Calculated properties

| formula | symmetry | system | theory | remark | ⟨d$_{NN}$⟩ [angstrom] | geometric slab thickness excluding atomic radii [angstrom] | minimum nearest-neighbour distance [angstrom] |
|---|---|---|---|---|---|---|---|
| trigonal BaSi2 | P-3m1 | (10-11) surface, 11.6 Å film | r2SCAN meta-GGA | - | 2.706 | 9.656 | 2.380 |
| K2AuAgO4 | Amm2 | (010) surface, 4.3 Å film | HSE06 hybrid DFT | - | 2.120 | 2.479 | 1.971 |
| (110) ScZrRh$_2$ surface | Fm-3m, cubic | t$_{film}$ = 6.8 Å | r2SCAN meta-GGA | - | 2.736 | 4.831 | 2.652 |
| (110) YZrCo$_2$ surface | P4/mmm, tetragonal | t$_{film}$ = 6.8 Å | DFT (PBEsol) | - | 2.632 | 4.978 | 2.488 |
| Cr2Mn3Al | P4/mmm | (110) surface, 5.9 Å film | DFT (PBEsol) | doubtful | 2.379 | 4.610 | 2.312 |
| (110) Pd$_8$Al$_2$Sb surface | C2/m, monoclinic | t$_{film}$ = 11.6 Å | r2SCAN meta-GGA | - | 2.510 | 11.17 | 2.433 |
| (110) Fe$_5$Pt$_2$Pd$_2$Ni surface | P4mm, tetragonal | t$_{film}$ = 5.6 Å | DFT (PBEsol) | - | 2.533 | 3.813 | 2.365 |
| (010) Pb$_6$S$_5$Te surface | C2/m, monoclinic | t$_{film}$ = 12.8 Å | HSE06 hybrid DFT | - | 2.756 | 11.27 | 2.690 |
| (110) Sr$_3$Zn$_2$Sn$_4$ surface | C2/m, monoclinic | t$_{film}$ = 8.7 Å | r2SCAN meta-GGA | - | 2.920 | 7.430 | 2.679 |
| BaCu2HfSe4 | I222 | (001) surface, 4.2 Å film | HSE06 hybrid DFT | - | 2.476 | 2.794 | 2.326 |
| (110) GaSn$_2$Sb surface | I-42d, tetragonal | t$_{film}$ = 9.0 Å | r2SCAN meta-GGA | - | 2.704 | 7.717 | 2.620 |
| (010) Nb$_4$W$_3$ surface | Cm, monoclinic | t$_{film}$ = 6.4 Å | r2SCAN meta-GGA | - | 2.593 | 4.893 | 2.452 |